crystal	system	functional	remark	result
reaction Ru(chd)(CO)3* → Ru(CO)3* + chd* on Ru(10-15) precovered with 5.9 CO per nm²	1.69 nm² cell, chd: 1,3-cyclohexadiene	harmonic transition-state theory on r2SCAN+rVV10//rev-vdW-DF2	the same calculation in rev-vdW-DF2 missed its lab check on clean surfaces' barriers; the barrier may be far too high, as the path may not begin at the reactant's lowest pose; may be too fast, as any rise to the separated fragments isn't counted; DFT didn't follow the whole path	log10 of the forward rate constant in s⁻¹ at 200 °C 3.1; log10 of the forward rate constant in s⁻¹ at 300 °C 5.1; log10 of the forward rate constant in s⁻¹ at 400 °C 6.5
H2* → 2 H* on Al/Ni-terminated NiAl(110) at 4.3 N(CH3)2 nm⁻² precoverage	0.94 nm² of surface per periodic cell	harmonic transition-state theory on r2SCAN+rVV10//rev-vdW-DF2	the same calculation in rev-vdW-DF2 missed its lab check on clean surfaces' barriers; the barrier may be far too high, as the path may not begin at the reactant's lowest pose	log10 of the forward rate constant in s⁻¹ at 200 °C 10.0; log10 of the forward rate constant in s⁻¹ at 300 °C 10.0; log10 of the forward rate constant in s⁻¹ at 400 °C 10.0; log10 of the reverse reaction rate per site in s⁻¹ at unit coverages and 300 °C 3.9
the reaction CH3CH(CH3)OH* → CH3CH(CH3)O* + H* on Mo(110) precovered with 2.7 CH2CHCH2 per nm²	1.12 nm² cell	harmonic transition-state theory on r2SCAN+rVV10//rev-vdW-DF2	the same calculation in rev-vdW-DF2 missed its lab check on clean surfaces' barriers; the barrier may be too high, as the path starts above the reactants' lowest state; may be too fast, as any rise to the separated fragments isn't counted	log10 of the forward rate constant in s⁻¹ at 200 °C 9.0; log10 of the forward rate constant in s⁻¹ at 300 °C 9.7; log10 of the forward rate constant in s⁻¹ at 400 °C 10.2
RhCl(CO)2* → Rh(CO)2* + Cl* on Rh(211) precovered with 7.5 CO/nm²	1.07 nm² of surface per periodic cell	harmonic transition-state theory on r2SCAN+rVV10//rev-vdW-DF2	the same calculation in rev-vdW-DF2 missed its lab check on clean surfaces' barriers; the slab's lower magnetic state isn't used; may be too fast, as any rise to the separated fragments isn't counted	log10 of the forward rate constant in s⁻¹ at 200 °C 6.3; log10 of the forward rate constant in s⁻¹ at 300 °C 7.5; log10 of the forward rate constant in s⁻¹ at 400 °C 8.3
reaction Ir(CH2CHCHCH2)(Cp)* + O* → Ir(CH2CHCCH2)(Cp)* + OH* on Ir(211) precovered with 7.7 O per nm²	1.82 nm² of surface per periodic cell	harmonic transition-state theory on rev-vdW-DF2	this method missed its lab check on clean surfaces' barriers; may be too fast, as any rise to the separated fragments isn't counted	log10 of the forward rate constant in s⁻¹ at 200 °C, per site at unit coverages 2.2; log10 of the forward rate constant in s⁻¹ at 300 °C, per site at unit coverages 4.2; log10 of the forward rate constant in s⁻¹ at 400 °C, per site at unit coverages 5.6
the reaction Al(C2H5)* + H* → Al* + C2H6* on Al/Cu-terminated η2-CuAl(001) (axes b < c < a)	-	harmonic transition-state theory on RPBE//rev-vdW-DF2	a lower minimum lies just before the saddle	log10 of the forward rate constant in s⁻¹ at 200 °C, per site at unit coverages -1.5; log10 of the forward rate constant in s⁻¹ at 300 °C, per site at unit coverages 1.0; log10 of the forward rate constant in s⁻¹ at 400 °C, per site at unit coverages 2.7
dissociation of adsorbed SiHF3 into adsorbed SiF3 and H on the Co/Si-terminated CoSi2(110) surface	-	harmonic transition-state theory on optB88-vdW//rev-vdW-DF2	the same calculation in rev-vdW-DF2 missed its lab check on barriers; it probably has a faster way to split	log10 of the forward rate constant in s⁻¹ at 200 °C 6.3; log10 of the forward rate constant in s⁻¹ at 300 °C 7.3; log10 of the forward rate constant in s⁻¹ at 400 °C 8.0; log10 of the reverse reaction rate per site in s⁻¹ at unit coverages and 300 °C 2.4; log₁₀ of the surface reaction probability per collision from the gas phase at 300 °C -5.6
reaction dmap* → CH3N(CH3)CH2C(CH3)O* + H* on Al/Cu-terminated θ-CuAl2(101)	dmap: 1-dimethylamino-2-propoxide	harmonic transition-state theory on optB88-vdW//rev-vdW-DF2	the same calculation in rev-vdW-DF2 missed its lab check on barriers; the barrier may be too low, as DFT didn't follow the whole path	log10 of the forward rate constant in s⁻¹ at 200 °C -3.2; log10 of the forward rate constant in s⁻¹ at 300 °C -0.3; log10 of the forward rate constant in s⁻¹ at 400 °C 1.7; log10 of the reverse reaction rate per site in s⁻¹ at unit coverages and 300 °C 5.7
the reaction Hf(N(CH3)2)3(NH3)(Cp)* → Hf(N(CH3)2)3(NH2)(Cp)* + H* on Hf/N-terminated HfN(100)	-	harmonic transition-state theory on optB88-vdW//rev-vdW-DF2	the same calculation in rev-vdW-DF2 missed its lab check on barriers; a much lower path may exist	log10 of the forward rate constant in s⁻¹ at 200 °C -4.4; log10 of the forward rate constant in s⁻¹ at 300 °C -1.5; log10 of the forward rate constant in s⁻¹ at 400 °C 0.5; log10 of the reverse reaction rate per site in s⁻¹ at unit coverages and 300 °C -17.1
surface reaction SiH3Cl* → SiH3* + Cl* on silicon-terminated tetragonal MoSi2(112) precovered with 4.0 N(CH3)2/nm²	1.24 nm² of surface per periodic cell	harmonic transition-state theory on optB88-vdW//rev-vdW-DF2	the same calculation in rev-vdW-DF2 missed its lab check on clean surfaces' barriers; the barrier may be too low, as DFT didn't follow the whole path	log10 of the forward rate constant in s⁻¹ at 200 °C -3.1; log10 of the forward rate constant in s⁻¹ at 300 °C -0.5; log10 of the forward rate constant in s⁻¹ at 400 °C 1.4; common logarithm of the reaction probability per surface collision from the gas phase at 300 °C, layer blocking not included -12.4
reaction Ru(PF3)2* → Ru(PF3)* + PF3* on Ru/Si-terminated CsCl-type RuSi(110) precovered with 6.2 P per nm²	0.97 nm² of surface per periodic cell	harmonic transition-state theory on rev-vdW-DF2	this method missed its lab check on clean surfaces' barriers; the surface itself rearranges; the layer rearranges into a higher form than its reference, and a lower one may exist	log10 of the forward rate constant in s⁻¹ at 200 °C 1.4; log10 of the forward rate constant in s⁻¹ at 300 °C 3.6; log10 of the forward rate constant in s⁻¹ at 400 °C 5.1; log10 of the reverse reaction rate per site in s⁻¹ at unit coverages and 300 °C 5.3
Mo(NH3)P(PF3)* → Mo(NH3)(PF3)* + P* on the Mo/N-terminated β-Mo2N(001) surface	-	harmonic transition-state theory on optB88-vdW//rev-vdW-DF2	the same calculation in rev-vdW-DF2 missed its lab check on barriers	log10 of the forward rate constant in s⁻¹ at 200 °C 5.4; log10 of the forward rate constant in s⁻¹ at 300 °C 6.7; log10 of the forward rate constant in s⁻¹ at 400 °C 7.6; log10 of the reverse reaction rate per site in s⁻¹ at unit coverages and 300 °C 10.4
SiH3SiH* → SiH3* + SiH* on the Ni/Si-terminated NiSi(010) surface (b < a < c)	-	harmonic transition-state theory on rev-vdW-DF2	this method missed its lab check on barriers; the saddle has no imaginary mode on a rigid slab; the saddle is mainly another motion than the bond's breaking	log10 of the forward rate constant in s⁻¹ at 200 °C 8.1; log10 of the forward rate constant in s⁻¹ at 300 °C 9.0; log10 of the forward rate constant in s⁻¹ at 400 °C 9.6
the reaction Zr(CH3CH(CH2)CH3)Cl3* → ZrCl3* + CH3CH(CH2)CH3* on Al-terminated D023-ZrAl3(110)	-	harmonic transition-state theory on RPBE//rev-vdW-DF2	-	log10 of the forward rate constant in s⁻¹ at 200 °C 10.1; log10 of the forward rate constant in s⁻¹ at 300 °C 10.8; log10 of the forward rate constant in s⁻¹ at 400 °C 11.3; log10 of the reverse reaction rate per site in s⁻¹ at unit coverages and 300 °C 9.9
dissociation of adsorbed Ti(CH3)Cl2 into adsorbed Ti(CH3)Cl and Cl on the N/Ti-terminated TiN(100) surface	-	harmonic transition-state theory on RPBE//rev-vdW-DF2	-	log10 of the forward rate constant in s⁻¹ at 200 °C 1.6; log10 of the forward rate constant in s⁻¹ at 300 °C 3.5; log10 of the forward rate constant in s⁻¹ at 400 °C 4.8; log10 of the reverse reaction rate per site in s⁻¹ at unit coverages and 300 °C 8.3
the reaction Pt(CH2CHCH2)(CH2CHCH)* → Pt(CH2CHCH2)* + CH2CHCH* on Pt(111)	-	harmonic transition-state theory on rev-vdW-DF2	this method missed its lab check on barriers	log10 of the forward rate constant in s⁻¹ at 200 °C 9.4; log10 of the forward rate constant in s⁻¹ at 300 °C 10.0; log10 of the forward rate constant in s⁻¹ at 400 °C 10.4; log10 of the reverse reaction rate per site in s⁻¹ at unit coverages and 300 °C 9.2